Compound & Space group & System & Method & Remark & Result \\
\hline
CsCo$_2$S$_2$(1 0 1) surface & I4/mmm, tetragonal & 7.1 Å film & CHGNet 0.3.0 (machine-learned potential) & - & surface formation energy 0.20 J m-2 \\
Pd$_9$Au$_2$Ag & P4/mmm, tetragonal & neutral Au vacancy, 24-atom cell, from the pure elements & HSE06 & doubtful: it includes the strain energy of another functional's geometry & formation energy E$_f$ 1.57 eV \\
CuBSe$_2$ & Pna2$_1$, orthorhombic & substitutional Cl on the Se site (site 1 of 2), 1 in 16 & PBEsol & doubtful: the moment doesn't fit the electron count, so bands are partly filled on this k-mesh & net spin magnetic moment per cell 0.825 μB; largest local spin magnetic moment μ$_{spin}$ 0.103 μB \\
In$_3$AlP$_3$Sb & Pm, monoclinic & neutral Sb self-interstitial, 32-atom cell & HSE06 & doubtful: a hybrid seldom loses a moment, so this one has probably kept a false state from its start & calculated largest gap near E$_F$ 0.539 eV; calculated energy gap between occupied and unoccupied states 0.000 eV; net spin magnetic moment per cell 0.000 μB; largest local spin magnetic moment μ$_{spin}$ 0.000 μB \\
TaRuRh$_2$ & Cmcm, orthorhombic & - & PBEsol & - & ΔE$_f$ -0.46 eV per atom \\
CuPS & Pnma, orthorhombic & neutral Cu self-interstitial, 24-atom cell & r²SCAN & - & density of states N(E) averaged over approximately E$_F$ ± 0.4 eV 0.094 states/eV per atom \\
Y$_4$Zr$_3$O$_{12}$ & P-1, triclinic & - & PBEsol & - & ΔE$_f$ -3.67 eV per atom \\
Pd$_5$Cu$_4$ & I4/mmm, tetragonal & - & PBEsol & - & lowest zone-center optical phonon frequency (negative if imaginary) 110.6 cm^-1 \\
Ga$_3$P$_2$As & P3m1, trigonal & substitutional Sn on the Ga site (site 2 of 6), 1 in 24 & r²SCAN & - & lattice constant a 3.917 Å; c 19.28 Å; mean dopant–neighbour distance over the 4 closest atoms 2.562 Å; volumetric strain based on volume per atom 1.346 % \\
Sc4Ni5Zn & P4/mmm & (110) surface, 4.4 Å film & r²SCAN & - & mean NN distance 2.480 Å; vertical distance between the film's topmost and bottommost nuclei 2.614 Å; min. internuclear distance 2.448 Å \\
Sc$_3$Hf$_3$MnSe$_2$ & P-62m, hexagonal & - & HSE06 & - & calculated energy gap 0.00 eV \\
SrYPt$_2$P$_2$ & P-3m1, trigonal & - & r2SCAN+SOC & - & density of states N(E) averaged over approximately E$_F$ ± 0.4 eV 0.298 states/eV per atom \\
chalcopyrite MgSiAs$_2$ & - & substitutional Au on the Mg site, 1 in 16 & HSE06 & doubtful: it includes the strain energy of another functional's geometry & ΔE$_{sub}$ 1.97 eV \\
Zr$_2$InN(0 0 1) surface & Cmcm, orthorhombic & 6.9 Å film & r²SCAN & - & surface formation energy 1.31 J m-2 \\
TiPtAu$_7$ & Imm2, orthorhombic & - & EAM (force field) & - & shear modulus (VRH average) 26.29 GPa; Young's modulus E in the Hill approximation 74.62 GPa; frequency of the highest optical mode at Γ in the computed cell 191.8 cm^-1; mixing enthalpy with respect to I4/mmm TiPt$_8$ and I4/mmm TiAu$_8$ 71.89 meV/atom; ν$_{VRH}$ 0.419; isotropic aggregate V$_P$ 3.274 km s⁻¹ \\
Be$_4$SbAsN$_6$ & Cm, monoclinic & - & WC & - & calculated energy gap 2.67 eV \\
ZrNi6Ge6 & P-31m & neutral Zr-on-Ge antisite (site 1 of 3), 39-atom cell & PBEsol & - & mean outward NN displacement Δr around the defect 0.110 Å; maximum host-atom displacement 0.135 Å \\
TiPt2Al & - & (110) film, about 8 Å thick, with Sn for the outermost Al & PBEsol & - & density of states N(E) averaged over approximately E$_F$ ± 0.2 eV 0.861 states/eV per atom \\
TiPd2 & I4/mmm & (001) surface, 17.2 Å film & BEEF-vdW & - & vacuum work function 4.86 eV \\
Li$_2$PbGeCl$_6$ & R3, rhombohedral & - & r2SCAN+rVV10 & - & calculated largest gap near E$_F$ 4.058 eV; calculated energy gap between occupied and unoccupied states 4.058 eV \\
FeNi$_{14}$Si & P4/mmm, tetragonal & neutral Ni vacancy (site 5 of 5), 32-atom cell & PBEsol & - & density of states N(E) averaged over approximately E$_F$ ± 0.4 eV 1.313 states/eV per atom; electron spin polarization in an energy window around E$_F$ -44.48 %; net spin magnetic moment per cell 17.74 μB; largest local spin magnetic moment μ$_{spin}$ 2.800 μB \\
La2Ag2SiSn & P3m1 & (11-20) surface, 7.0 Å film & PET-OMAD-S (machine-learned potential) & - & surface formation energy 1.00 J m-2 \\
In$_6$Al$_2$P$_5$As$_3$ & P1, triclinic & neutral As vacancy (next to 1 Al and 3 In), 32-atom cell, from the pure elements & LDA & doubtful: it includes the strain energy of another functional's geometry & formation energy E$_f$ 3.00 eV \\
Mg3Y3PtCuZn & P3 & - & r²SCAN & - & lattice constant a 7.563 Å; c 3.955 Å \\